formula  space group  system  theory  remark  result
monoclinic hafnium oxide  P2_1/c  Mg–Si complex (MgHf–SiHf), charge -1, spin 1/2, about C1 symmetry, nucleus: O with 1 Si at 1.72 Å and 1 Hf at 2.20 Å, with the most spin  HSE06  this charge is never the stable one  ¹⁷O isotropic hyperfine coupling constant -68.8 MHz; uniaxial hyperfine constant b of the oxygen-17 nucleus (A∥ = a + 2b) -87.7 MHz; ¹⁷O C_Q 8.28 MHz; quadrupole asymmetry parameter 0.71; Voronoi spin population of the atom 0.534 electrons; PAW-sphere s spin population of the atom 0.012 electrons
alpha-Al2O3  R-3c  Ru on Al's site, charge -2, spin 1/2, about C1 symmetry, nucleus: O with 3 Al at 1.75 to 1.90 Å and 1 Ru at 2.30 Å, 2.3 Å from the atom with the most spin  PBEsol on HSE06 geometries  this charge is never the stable one  ¹⁷O isotropic hyperfine coupling constant -115 MHz; uniaxial hyperfine constant b of the oxygen-17 nucleus (A∥ = a + 2b) -14.0 MHz; ¹⁷O C_Q 2.08 MHz; Voronoi spin population of the atom 0.101 electrons
monoclinic zirconia  -  Si–Ta complex (SiZr–TaZr), charge 0, spin 1/2, about C1 symmetry, nucleus: O with 1 Si at 1.66 Å and 2 Zr at 2.14 to 2.20 Å, 1.66 Å from the atom with the most spin  HSE06  this charge is never the stable one  ¹⁷O isotropic hyperfine coupling constant -64.7 MHz; uniaxial hyperfine constant b of the oxygen-17 nucleus (A∥ = a + 2b) -8.77 MHz; ¹⁷O C_Q -3.31 MHz; quadrupole asymmetry parameter 0.56; Voronoi spin population of the atom 0.055 electrons; PAW-sphere s spin population of the atom 0.007 electrons